r²SCAN gives CuBeSi in P4/nmm a resistivity at 300 K of 8.0 μΩ cm.

r²SCAN+rVV10 gives Zr2SiAs3 in No. 115 a volume of 18.4 Å³/atom.